Calculated properties

adsorbate-free Al(111) surface, ordered monolayer of the alkyne C12H5F17 (R-C≡CH → RCC* + ½ H2, R = 1H,1H,2H,2H-perfluorodecyl), molecular coverage 2.9 nm⁻², 1 per periodic cell; r2SCAN+rVV10 on rev-vdW-DF2 geometries (remark: this kind of calculation missed its lab check; such changes were mostly too negative; a thicker slab binds a little more weakly); WF shift vs. uncoated substrate 0.29 eV